{"compound": "Ag3F2", "space_group": "I4/mmm", "method": "r2SCAN", "(ρλ)_max (worst transport axis) [×10⁻¹⁶ Ω m²]": 152}
{"compound": "Au₂CuGa", "space_group": "P4/mmm, No. 123", "method": "r2SCAN", "(ρλ)_max (worst transport axis) [×10⁻¹⁶ Ω m²]": 10.1}
{"compound": "LiMg₄PdAu₂", "space_group": "R3̄m, No. 166", "method": "r2SCAN", "(ρλ)_max (worst transport axis) [×10⁻¹⁶ Ω m²]": 17.3}
{"compound": "CaMn₂PuO₆", "space_group": "Cm, No. 8", "method": "r2SCAN+U", "(ρλ)_max (worst transport axis) [×10⁻¹⁶ Ω m²]": 30.4, "degree of spin polarization of the current [%]": 100}
{"compound": "La₃PSe₂", "space_group": "Immm, No. 71", "method": "r2SCAN+rVV10", "(ρλ)_max (worst transport axis) [×10⁻¹⁶ Ω m²]": 21.1}
{"compound": "Ag5GaAl2", "space_group": "Immm", "method": "r2SCAN", "(ρλ)_max (worst transport axis) [×10⁻¹⁶ Ω m²]": 13.2}
{"compound": "HfTiSn", "space_group": "P6₃/mmc, No. 194", "method": "r2SCAN", "(ρλ)_max (worst transport axis) [×10⁻¹⁶ Ω m²]": 146}
{"compound": "CoIrGe", "space_group": "Pnma", "method": "r2SCAN", "(ρλ)_max (worst transport axis) [×10⁻¹⁶ Ω m²]": 20.3, "degree of spin polarization of the current [%]": 22}
{"compound": "Y₅RhIn₂", "space_group": "Pbam, No. 55", "method": "r2SCAN", "(ρλ)_max (worst transport axis) [×10⁻¹⁶ Ω m²]": 39.7}
{"compound": "MnTi4S8", "space_group": "C2/m", "method": "r2SCAN", "(ρλ)_max (worst transport axis) [×10⁻¹⁶ Ω m²]": 100, "degree of spin polarization of the current [%]": -50}
{"compound": "La₃Ni₆P₅", "space_group": "Pmmn, No. 59", "method": "r2SCAN", "(ρλ)_max (worst transport axis) [×10⁻¹⁶ Ω m²]": 40.3}
{"compound": "La₅ZnAl₄", "space_group": "P4/mmm, No. 123", "method": "r2SCAN", "(ρλ)_max (worst transport axis) [×10⁻¹⁶ Ω m²]": 32.0}
{"compound": "SrAg4Au2", "space_group": "Cmmm", "method": "r2SCAN", "(ρλ)_max (worst transport axis) [×10⁻¹⁶ Ω m²]": 17.3}
{"compound": "La₂Ni₂Ga", "space_group": "C2/c, No. 15", "method": "r2SCAN", "(ρλ)_max (worst transport axis) [×10⁻¹⁶ Ω m²]": 22.9}
{"compound": "NiAu5Ga4", "space_group": "C2/m", "method": "r2SCAN", "(ρλ)_max (worst transport axis) [×10⁻¹⁶ Ω m²]": 17.8}
{"compound": "YCoRu2C", "space_group": "P4/mmm", "method": "r2SCAN", "(ρλ)_max (worst transport axis) [×10⁻¹⁶ Ω m²]": 21.0}
{"compound": "Hf₂Ti₃Fe₂", "space_group": "C2/m, No. 12", "method": "r2SCAN", "(ρλ)_max (worst transport axis) [×10⁻¹⁶ Ω m²]": 33.4}
{"compound": "CrAlSi", "space_group": "Fdd2, No. 43", "method": "r2SCAN", "(ρλ)_max (worst transport axis) [×10⁻¹⁶ Ω m²]": 32.2, "degree of spin polarization of the current [%]": -100}
{"compound": "tongbaite (Cr₃C₂)", "method": "r2SCAN", "(ρλ)_max (worst transport axis) [×10⁻¹⁶ Ω m²]": 100}
{"compound": "LaMgZn₅", "space_group": "Pnma, No. 62", "method": "r2SCAN", "(ρλ)_max (worst transport axis) [×10⁻¹⁶ Ω m²]": 27.3}
{"compound": "LaRuGa", "space_group": "P4/nmm, No. 129", "method": "r2SCAN", "(ρλ)_max (worst transport axis) [×10⁻¹⁶ Ω m²]": 40.1}
{"compound": "FeNi₇Pd₂", "space_group": "P2/m, No. 10", "method": "r2SCAN", "(ρλ)_max (worst transport axis) [×10⁻¹⁶ Ω m²]": 14.2, "degree of spin polarization of the current [%]": 63}
{"compound": "YSc₃Pd₈Sn₄", "space_group": "R3̄m, No. 166", "method": "r2SCAN", "(ρλ)_max (worst transport axis) [×10⁻¹⁶ Ω m²]": 21.1}
{"compound": "Ca₂Au₅Zn₅", "space_group": "Pmmm, No. 47", "method": "r2SCAN", "(ρλ)_max (worst transport axis) [×10⁻¹⁶ Ω m²]": 15.0}
{"compound": "GdRu₂Ge₂", "space_group": "I4/mmm, No. 139", "method": "r2SCAN", "(ρλ)_max (worst transport axis) [×10⁻¹⁶ Ω m²]": 19.1, "degree of spin polarization of the current [%]": 21}
{"compound": "Ba2Pd4In3Ga", "space_group": "P-4m2", "method": "r2SCAN", "(ρλ)_max (worst transport axis) [×10⁻¹⁶ Ω m²]": 42.3}
{"compound": "Y₂Au₃Zn", "space_group": "Fmmm, No. 69", "method": "r2SCAN", "(ρλ)_max (worst transport axis) [×10⁻¹⁶ Ω m²]": 16.1}
{"compound": "PdCuAu₆", "space_group": "P4/mmm, No. 123", "method": "r2SCAN", "(ρλ)_max (worst transport axis) [×10⁻¹⁶ Ω m²]": 10.3}
{"compound": "Ca₂MgPd₂Ga₅", "space_group": "P4/mbm, No. 127", "method": "r2SCAN", "(ρλ)_max (worst transport axis) [×10⁻¹⁶ Ω m²]": 22.2}
{"compound": "Ti₈CuAg₃", "space_group": "P4/mmm, No. 123", "method": "r2SCAN", "(ρλ)_max (worst transport axis) [×10⁻¹⁶ Ω m²]": 31.8}
{"compound": "LaY₃Au₄", "space_group": "R3̄m, No. 166", "method": "r2SCAN", "(ρλ)_max (worst transport axis) [×10⁻¹⁶ Ω m²]": 17.2}
{"compound": "Au8AlSn2", "space_group": "C2/m", "method": "r2SCAN", "(ρλ)_max (worst transport axis) [×10⁻¹⁶ Ω m²]": 16.1}